r²SCAN+rVV10//rev-vdW-DF2 predicts that the reaction Ru(acac)2(CO)2(g) + Al(C2H5)3(g) → RuAl(s) + 3/2 CHCCCH(g) + 3 C2H4(g) + 6 CO(g) + 7 H2(g) (acac: acetylacetonate) (remark: this method missed its lab check, putting depositions too far uphill) has an electronic reaction energy ΔE_r of 18.39 eV, a thermodynamic driving force as ΔG of reaction at 200 °C, each gas at 1 bar of 5.79 eV, a thermodynamic driving force as ΔG of reaction at 300 °C, each gas at 1 bar of 3.60 eV and a thermodynamic driving force as ΔG of reaction at 400 °C, each gas at 1 bar of 1.42 eV. optB88-vdW//rev-vdW-DF2 gives the reaction Cu(hfac)(vtms)(g) + 1/2 H2(g) → Cu(s) + Hhfac(g) + vtms(g) (Hhfac: hexafluoroacetylacetone (enol), hfac: hexafluoroacetylacetonate, vtms: vinyltrimethylsilane, SiC5H12) (remark: this method missed its lab check, putting depositions too far uphill) an electronic reaction energy ΔE_r of 0.07 eV, a thermodynamic driving force as ΔG of reaction at 200 °C, each gas at 1 bar of -0.44 eV, a thermodynamic driving force as ΔG of reaction at 300 °C, each gas at 1 bar of -0.55 eV and a thermodynamic driving force as ΔG of reaction at 400 °C, each gas at 1 bar of -0.66 eV. rev-vdW-DF2 predicts that the reaction Ni(iPr-amd)2(g) + 2 SiH4(g) → NiSi2(s) + 2 CH3CH(CH3)NCHCH3(g) + 2 CH3CN(g) + C2H2(g) + 6 H2(g) (iPr-amd: N,N'-diisopropylacetamidinate) (remark: this method missed its lab check, putting depositions too far uphill) has an electronic reaction energy ΔE_r of 3.93 eV, a thermodynamic driving force as ΔG of reaction at 200 °C, each gas at 1 bar of -2.57 eV, a thermodynamic driving force as ΔG of reaction at 300 °C, each gas at 1 bar of -3.73 eV and a thermodynamic driving force as ΔG of reaction at 400 °C, each gas at 1 bar of -4.89 eV. rev-vdW-DF2 gives the reaction MoH2Cp2(g) + 2 SiH3CH3(g) → MoSi2(s) + CpH(g) + 7/2 C2H2(g) + 11/2 H2(g) (remark: this method missed its lab check, putting depositions too far uphill) an electronic reaction energy ΔE_r of 7.67 eV, a thermodynamic driving force as ΔG of reaction at 200 °C, each gas at 1 bar of 2.47 eV, a thermodynamic driving force as ΔG of reaction at 300 °C, each gas at 1 bar of 1.53 eV and a thermodynamic driving force as ΔG of reaction at 400 °C, each gas at 1 bar of 0.59 eV. optB88-vdW//rev-vdW-DF2 gives the reaction Mo2N(s) + MoI4(g) → 2 MoI2(s) + MoN(s) (remark: this method missed its lab check, putting depositions too far uphill) an electronic reaction energy ΔE_r of -2.88 eV, a thermodynamic driving force as ΔG of reaction at 200 °C, each gas at 1 bar of -1.62 eV, a thermodynamic driving force as ΔG of reaction at 300 °C, each gas at 1 bar of -1.37 eV and a thermodynamic driving force as ΔG of reaction at 400 °C, each gas at 1 bar of -1.12 eV. optB88-vdW//rev-vdW-DF2 gives the reaction Sc(acac)3(g) + SiHCl3(g) → ScSi(s) + 9/2 C2H2(g) + 6 CO(g) + 5 H2(g) + 3 HCl(g) (acac: acetylacetonate) (remark: this method missed its lab check, putting depositions too far uphill) an electronic reaction energy ΔE_r of 26.97 eV, a thermodynamic driving force as ΔG of reaction at 200 °C, each gas at 1 bar of 13.30 eV, a thermodynamic driving force as ΔG of reaction at 300 °C, each gas at 1 bar of 10.89 eV and a thermodynamic driving force as ΔG of reaction at 400 °C, each gas at 1 bar of 8.48 eV. RPBE//rev-vdW-DF2 predicts that the reaction 2 Ni(EtCp)2(g) + SiH3Cl(g) → Ni2Si(s) + 4 cyclo[C(CHCH3)CHCHCHCH](g) + 3 H2(g) + HCl(g) (remark: this method missed its lab check, putting depositions too far uphill) has an electronic reaction energy ΔE_r of 1.25 eV, a thermodynamic driving force as ΔG of reaction at 200 °C, each gas at 1 bar of -2.69 eV, a thermodynamic driving force as ΔG of reaction at 300 °C, each gas at 1 bar of -3.38 eV and a thermodynamic driving force as ΔG of reaction at 400 °C, each gas at 1 bar of -4.07 eV. RPBE//rev-vdW-DF2 gives the reaction 1/2 [Cu(iPr-amd)]2(g) + 3 Al(C2H5)3(g) → CuAl2(s) + Al(iPr-amd)(C2H5)2(g) + 7/2 C2H4(g) + 7/2 C2H6(g) (iPr-amd: N,N'-diisopropylacetamidinate) (remark: this method missed its lab check, putting depositions too far uphill) an electronic reaction energy ΔE_r of -2.50 eV, a thermodynamic driving force as ΔG of reaction at 200 °C, each gas at 1 bar of -5.24 eV, a thermodynamic driving force as ΔG of reaction at 300 °C, each gas at 1 bar of -5.78 eV and a thermodynamic driving force as ΔG of reaction at 400 °C, each gas at 1 bar of -6.31 eV. optB88-vdW//rev-vdW-DF2 predicts that the reaction Ru(Me-amd)2(CO)2(g) + 5 O2(g) → Ru(s) + 6 CO2(g) + 4 HCN(g) + 7 H2(g) (Me-amd: N,N'-dimethylacetamidinate) (remark: this method missed its lab check, putting depositions too far uphill) has an electronic reaction energy ΔE_r of -12.91 eV, a thermodynamic driving force as ΔG of reaction at 200 °C, each gas at 1 bar of -21.23 eV, a thermodynamic driving force as ΔG of reaction at 300 °C, each gas at 1 bar of -22.63 eV and a thermodynamic driving force as ΔG of reaction at 400 °C, each gas at 1 bar of -24.04 eV. RPBE//rev-vdW-DF2 predicts that the reaction HfCp2Cl2(g) + SiH3CH3(g) → HfSi(s) + 15/7 CpH(g) + 2/7 CH4(g) + 2 HCl(g) (remark: this method missed its lab check, putting depositions too far uphill) has an electronic reaction energy ΔE_r of 3.57 eV, a thermodynamic driving force as ΔG of reaction at 200 °C, each gas at 1 bar of 1.88 eV, a thermodynamic driving force as ΔG of reaction at 300 °C, each gas at 1 bar of 1.55 eV and a thermodynamic driving force as ΔG of reaction at 400 °C, each gas at 1 bar of 1.22 eV. rev-vdW-DF2 gives the reaction 3/2 [Cu(iPr-amd)]2(g) + 4 Al(CH3)3(g) → Cu3Al(s) + 3 Al(iPr-amd)(CH3)2(g) + 3 C2H4(g) + 3 H2(g) (iPr-amd: N,N'-diisopropylacetamidinate) (remark: this method missed its lab check, putting depositions too far uphill) an electronic reaction energy ΔE_r of -3.84 eV, a thermodynamic driving force as ΔG of reaction at 200 °C, each gas at 1 bar of -5.86 eV, a thermodynamic driving force as ΔG of reaction at 300 °C, each gas at 1 bar of -6.19 eV and a thermodynamic driving force as ΔG of reaction at 400 °C, each gas at 1 bar of -6.53 eV. rev-vdW-DF2 predicts that the reaction 67/5 CuAl(s) + Cu(P(CH3)3)Cp(g) → 8/5 Cu9Al4(s) + 3/2 Al4C3(s) + AlP(s) + 7/2 CH4(g) (remark: this method missed its lab check, putting depositions too far uphill) has an electronic reaction energy ΔE_r of -5.16 eV, a thermodynamic driving force as ΔG of reaction at 200 °C, each gas at 1 bar of -6.55 eV, a thermodynamic driving force as ΔG of reaction at 300 °C, each gas at 1 bar of -6.78 eV and a thermodynamic driving force as ΔG of reaction at 400 °C, each gas at 1 bar of -7.01 eV. rev-vdW-DF2 gives the reaction Pt(MeCp)(CH3)3(g) + 3/4 HCHO(g) → Pt(s) + cyclo[C(CH2)CHCHCHCH](g) + 3/2 C2H2(g) + 3/4 CO(g) + 17/4 H2(g) (remark: this method missed its lab check, putting depositions too far uphill) an electronic reaction energy ΔE_r of 5.12 eV, a thermodynamic driving force as ΔG of reaction at 200 °C, each gas at 1 bar of 0.65 eV, a thermodynamic driving force as ΔG of reaction at 300 °C, each gas at 1 bar of -0.08 eV and a thermodynamic driving force as ΔG of reaction at 400 °C, each gas at 1 bar of -0.82 eV. rev-vdW-DF2 gives the reaction 5 Ni2Al3(s) + Ni(iPr-dad)2(g) → 11 NiAl(s) + 4 AlN(s) + 8 C(s) + 8 CH4(g) (iPr-dad: 1,4-diisopropyl-1,4-diazabutadiene) (remark: this method missed its lab check, putting depositions too far uphill) an electronic reaction energy ΔE_r of -15.77 eV, a thermodynamic driving force as ΔG of reaction at 200 °C, each gas at 1 bar of -20.77 eV, a thermodynamic driving force as ΔG of reaction at 300 °C, each gas at 1 bar of -21.67 eV and a thermodynamic driving force as ΔG of reaction at 400 °C, each gas at 1 bar of -22.53 eV. r²SCAN+rVV10//rev-vdW-DF2 gives the net deposition reaction ZrF4 (g) + 4 SiH4 (g) -> ZrSi2 (s) + 2 SiF2 (g) + 8 H2 (g) (remark: this method missed its lab check, putting depositions too far uphill) an electronic reaction energy ΔE_r of 2.47 eV, a thermodynamic driving force as ΔG of reaction at 200 °C, each gas at 1 bar of -0.51 eV, a thermodynamic driving force as ΔG of reaction at 300 °C, each gas at 1 bar of -1.07 eV and a thermodynamic driving force as ΔG of reaction at 400 °C, each gas at 1 bar of -1.64 eV. r²SCAN+rVV10//rev-vdW-DF2 gives the reaction TaH3Cp2(g) + 2 SiH4(g) → TaSi2(s) + 5 C2H2(g) + 11/2 H2(g) (remark: this method missed its lab check, putting depositions too far uphill) an electronic reaction energy ΔE_r of 10.60 eV, a thermodynamic driving force as ΔG of reaction at 200 °C, each gas at 1 bar of 4.82 eV, a thermodynamic driving force as ΔG of reaction at 300 °C, each gas at 1 bar of 3.75 eV and a thermodynamic driving force as ΔG of reaction at 400 °C, each gas at 1 bar of 2.66 eV. optB88-vdW//rev-vdW-DF2 predicts that the reaction Ti(N(CH3)2)3Cp(g) + 6 H2(g) → Ti(s) + 3 HCN(g) + 8 CH4(g) (remark: this method missed its lab check, putting depositions too far uphill) has an electronic reaction energy ΔE_r of 0.24 eV, a thermodynamic driving force as ΔG of reaction at 200 °C, each gas at 1 bar of -2.77 eV, a thermodynamic driving force as ΔG of reaction at 300 °C, each gas at 1 bar of -3.48 eV and a thermodynamic driving force as ΔG of reaction at 400 °C, each gas at 1 bar of -4.15 eV. RPBE//rev-vdW-DF2 gives the reaction of 3 HfI4 with 4 (CH3)2NNH2, both gaseous, to give solid Hf3N4 plus 4 CH3NCH2 and 12 HI in the gas phase (remark: this method missed its lab check, putting depositions too far uphill) an electronic reaction energy ΔE_r of 6.60 eV, a thermodynamic driving force as ΔG of reaction at 200 °C, each gas at 1 bar of -1.00 eV, a thermodynamic driving force as ΔG of reaction at 300 °C, each gas at 1 bar of -2.18 eV and a thermodynamic driving force as ΔG of reaction at 400 °C, each gas at 1 bar of -3.37 eV. RPBE//rev-vdW-DF2 predicts that the balanced reaction 5 Mo(C6H6)2 + 6 SiH3Cl → Mo5Si3 + 10 C6H6 + 3 SiCl2 + 9 H2 (solid Mo5Si3, all other species gaseous) (remark: this method missed its lab check, putting depositions too far uphill) has an electronic reaction energy ΔE_r of -8.39 eV, a thermodynamic driving force as ΔG of reaction at 200 °C, each gas at 1 bar of -15.87 eV, a thermodynamic driving force as ΔG of reaction at 300 °C, each gas at 1 bar of -17.34 eV and a thermodynamic driving force as ΔG of reaction at 400 °C, each gas at 1 bar of -18.82 eV. RPBE//rev-vdW-DF2 gives the reaction 3/2 [RhCl(CO)2]2(g) + 11/4 Si2H6(g) → Rh3Si4(s) + 3/2 SiCl2(g) + 6 CO(g) + 33/4 H2(g) (remark: this method missed its lab check, putting depositions too far uphill) an electronic reaction energy ΔE_r of -0.17 eV. rev-vdW-DF2 predicts that the reaction Ni(CH2CHCH2)Cp(g) + 44/5 O2(g) → Ni(s) + 8 CO2(g) + 17/5 H2(g) + 8/5 H2O(g) (remark: this method missed its lab check, putting depositions too far uphill) has an electronic reaction energy ΔE_r of -36.63 eV, a thermodynamic driving force as ΔG of reaction at 200 °C, each gas at 1 bar of -38.47 eV, a thermodynamic driving force as ΔG of reaction at 300 °C, each gas at 1 bar of -38.79 eV and a thermodynamic driving force as ΔG of reaction at 400 °C, each gas at 1 bar of -39.12 eV. rev-vdW-DF2 gives the reaction Mo5Si3(s) + Mo(CO)6(g) → 3 SiO2(s) + 6 MoC(s) (remark: this method missed its lab check, putting depositions too far uphill) an electronic reaction energy ΔE_r of -16.40 eV, a thermodynamic driving force as ΔG of reaction at 200 °C, each gas at 1 bar of -14.32 eV, a thermodynamic driving force as ΔG of reaction at 300 °C, each gas at 1 bar of -13.88 eV and a thermodynamic driving force as ΔG of reaction at 400 °C, each gas at 1 bar of -13.43 eV. rev-vdW-DF2 gives the reaction Ti(N(CH3)2)4(g) + SiH3CH3(g) → TiSi(s) + 4 CH3NCH2(g) + 3 H2(g) + CH4(g) (remark: this method missed its lab check, putting depositions too far uphill) an electronic reaction energy ΔE_r of 4.62 eV, a thermodynamic driving force as ΔG of reaction at 200 °C, each gas at 1 bar of 0.16 eV, a thermodynamic driving force as ΔG of reaction at 300 °C, each gas at 1 bar of -0.63 eV and a thermodynamic driving force as ΔG of reaction at 400 °C, each gas at 1 bar of -1.42 eV. optB88-vdW//rev-vdW-DF2 gives the reaction Co(Me-amd)2(g) + 7 CH3CH2OH(g) → Co(s) + 7 CH3CHO(g) + 2 N2(g) + 8 CH4(g) (Me-amd: N,N'-dimethylacetamidinate) (remark: this method missed its lab check, putting depositions too far uphill) an electronic reaction energy ΔE_r of -1.39 eV, a thermodynamic driving force as ΔG of reaction at 200 °C, each gas at 1 bar of -8.64 eV, a thermodynamic driving force as ΔG of reaction at 300 °C, each gas at 1 bar of -9.90 eV and a thermodynamic driving force as ΔG of reaction at 400 °C, each gas at 1 bar of -11.15 eV. rev-vdW-DF2 gives the reaction 2 Ni(EtCp)2(g) + 3 Al(CH3)3(g) → Ni2Al3(s) + 4 cyclo[C(CHCH3)CHCHCHCH](g) + 5/4 C2H4(g) + 13/2 CH4(g) (remark: this method missed its lab check, putting depositions too far uphill) an electronic reaction energy ΔE_r of -3.34 eV, a thermodynamic driving force as ΔG of reaction at 200 °C, each gas at 1 bar of -7.07 eV, a thermodynamic driving force as ΔG of reaction at 300 °C, each gas at 1 bar of -7.80 eV and a thermodynamic driving force as ΔG of reaction at 400 °C, each gas at 1 bar of -8.51 eV. optB88-vdW//rev-vdW-DF2 gives the reaction 2 Al(CH3CH(CH2)CH3)3(g) + 1/2 [Cu(iPr-amd)]2(g) → CuAl(s) + Al(CH3CH(CH2)CH3)2(iPr-amd)(g) + 4 CH3C(CH2)CH3(g) + 2 H2(g) (iPr-amd: N,N'-diisopropylacetamidinate) (remark: this method missed its lab check, putting depositions too far uphill) an electronic reaction energy ΔE_r of 0.36 eV, a thermodynamic driving force as ΔG of reaction at 200 °C, each gas at 1 bar of -3.31 eV, a thermodynamic driving force as ΔG of reaction at 300 °C, each gas at 1 bar of -3.96 eV and a thermodynamic driving force as ΔG of reaction at 400 °C, each gas at 1 bar of -4.61 eV. RPBE//rev-vdW-DF2 gives the reaction MoO2(acac)2(g) + 3/4 Al(CH3)3(g) → Mo(s) + 3/4 Al(acac)(CH3)2(g) + 1/2 CH2CCHCCH(g) + 9/2 HCHO(g) (acac: acetylacetonate) (remark: this method missed its lab check, putting depositions too far uphill) an electronic reaction energy ΔE_r of 5.99 eV, a thermodynamic driving force as ΔG of reaction at 200 °C, each gas at 1 bar of 2.50 eV, a thermodynamic driving force as ΔG of reaction at 300 °C, each gas at 1 bar of 1.86 eV and a thermodynamic driving force as ΔG of reaction at 400 °C, each gas at 1 bar of 1.23 eV. RPBE//rev-vdW-DF2 gives the reaction 5 Ti(CH3)Cl3(g) + 21 SiH3Cl(g) → Ti5Si3(s) + 18 SiH2Cl2(g) + 11 H2(g) + 5 CH4(g) (remark: this method missed its lab check, putting depositions too far uphill) an electronic reaction energy ΔE_r of -3.24 eV, a thermodynamic driving force as ΔG of reaction at 200 °C, each gas at 1 bar of -6.14 eV, a thermodynamic driving force as ΔG of reaction at 300 °C, each gas at 1 bar of -6.79 eV and a thermodynamic driving force as ΔG of reaction at 400 °C, each gas at 1 bar of -7.43 eV. r²SCAN+rVV10//rev-vdW-DF2 predicts that the reaction MoI4(g) + N2H4(g) → MoN(s) + 1/2 H2(g) + 2 I2(g) + NH3(g) (remark: this method missed its lab check, putting depositions too far uphill) has an electronic reaction energy ΔE_r of -0.68 eV, a thermodynamic driving force as ΔG of reaction at 200 °C, each gas at 1 bar of -1.57 eV, a thermodynamic driving force as ΔG of reaction at 300 °C, each gas at 1 bar of -1.71 eV and a thermodynamic driving force as ΔG of reaction at 400 °C, each gas at 1 bar of -1.85 eV. optB88-vdW//rev-vdW-DF2 gives the reaction 21/2 ZrSi2(s) + ZrCp2Cl2(g) → 11 ZrSi(s) + 10 SiC(s) + 1/2 ZrCl4(g) + 5 H2(g) (remark: this method missed its lab check, putting depositions too far uphill) an electronic reaction energy ΔE_r of -5.26 eV, a thermodynamic driving force as ΔG of reaction at 200 °C, each gas at 1 bar of -8.13 eV, a thermodynamic driving force as ΔG of reaction at 300 °C, each gas at 1 bar of -8.50 eV and a thermodynamic driving force as ΔG of reaction at 400 °C, each gas at 1 bar of -8.87 eV. optB88-vdW//rev-vdW-DF2 predicts that the balanced reaction 4 TiF4 + 6 SiH2Cl2 → TiSi2 + 3 TiCl4 + 4 SiF4 + 6 H2 (solid TiSi2, all other species gaseous) (remark: this method missed its lab check, putting depositions too far uphill) has an electronic reaction energy ΔE_r of -4.51 eV, a thermodynamic driving force as ΔG of reaction at 200 °C, each gas at 1 bar of -5.31 eV, a thermodynamic driving force as ΔG of reaction at 300 °C, each gas at 1 bar of -5.45 eV and a thermodynamic driving force as ΔG of reaction at 400 °C, each gas at 1 bar of -5.60 eV. r²SCAN+rVV10//rev-vdW-DF2 predicts that the reaction 2 Al(CH3)3(g) + WO2Cl2(g) → W(s) + 2 AlCl(g) + 2 CO(g) + 3 H2(g) + 4 CH3(g) (remark: this method missed its lab check, putting depositions too far uphill) has an electronic reaction energy ΔE_r of 13.26 eV, a thermodynamic driving force as ΔG of reaction at 200 °C, each gas at 1 bar of 7.33 eV, a thermodynamic driving force as ΔG of reaction at 300 °C, each gas at 1 bar of 6.30 eV and a thermodynamic driving force as ΔG of reaction at 400 °C, each gas at 1 bar of 5.27 eV.